First-principles data

With ωB97X-D3(BJ), we obtain for gaseous CH2tBu (name: neopentyl radical) a shortest C–C bond distance of 1.503 Å, a C-C bond length (max.) of 1.547 Å, a shortest bond distance r(C–H) of 1.095 Å and a longest C–H bond length of 1.103 Å.